Calculated properties

AlSbO4 (C2/m)
functional: PBEsol
V/N: 11.9 Å3/atom